First-principles data

compound & space group & functional & result \\
\hline
Ni2S3 & R-3c & r2SCAN meta-GGA & reflectivity for light of wavelength 450 nm 56 %; reflectivity for light of wavelength 550 nm 56 %; reflectivity for light of wavelength 633 nm 52 %; reflectivity for light of wavelength 650 nm 52 % \\
GeVO4 & No. 82 & r2SCAN+U & hole effective density of states (Nv) at 300 K 3.1e+20 cm⁻³; VB1–VB2 splitting in the spin channel of the VBM 2.80 eV; energy distance to the opposite-spin VBM 2.84 eV \\
Mn6RuRh & No. 123 & r2SCAN meta-GGA & ⟨V_Bader⟩(Mn) 12.3 Å3; ⟨V_Bader⟩(Ru) 19.0 Å3; ⟨V_Bader⟩(Rh) 19.0 Å3 \\
Li2IrCl6 & Pnnm & r2SCAN meta-GGA & E_above_hull 0.0 meV atom⁻¹; cohesive energy 3.28 eV atom⁻¹; ρ 3.63 g/cm3; formation energy with SOC -1.287 eV atom⁻¹; cohesive energy Ec including the spin-orbit interaction 3.19 eV atom⁻¹ \\
Cr2RuSe4 & No. 2 & r2SCAN meta-GGA & enthalpy of formation -0.60 eV atom⁻¹ \\
AuSbS2 & No. 166 & r2SCAN+rVV10 & minimum gold–sulfur bond distance d_min 2.26 angstrom; minimum antimony–sulfur bond distance d_min 2.74 angstrom \\
BiZnFeO5 & P21/c & r2SCAN+U & number of electrons in occupied 6s states per Bi atom 1.0; DOS-weighted average of E − E_VBM over occupied Bi 6s states -9.42 eV; number of electrons in occupied 6p states per Bi atom 1.1; DOS-weighted average of E − E_VBM over occupied Bi 6p states -4.47 eV; number of electrons in occupied 3d states per Zn atom 9.9; DOS-weighted average of E − E_VBM over occupied Zn 3d states -4.50 eV \\
HfVCAs & No. 186 & r2SCAN meta-GGA & ρλ along the worst axis 41.2 ×10⁻¹⁶ Ω m² \\
UIr2Ge2 & P4/nmm & r2SCAN meta-GGA & mean Bader effective charge QB of U 1.72 e; mean Bader effective charge QB of Ir -1.16 e; mean Bader effective charge QB of Ge 0.30 e \\
Gd2V2O7 & No. 227 & r2SCAN+U & elastic stiffness constant C11 345 GPa; elastic stiffness constant C12 134 GPa; elastic stiffness constant C44 80.8 GPa \\
SrPt2SnBi & P21/m & r2SCAN+rVV10 & D(EF) 0.45 per eV per atom \\
BaZnIn2Al & No. 119 & r2SCAN meta-GGA & D(EF) 0.36 per eV per atom \\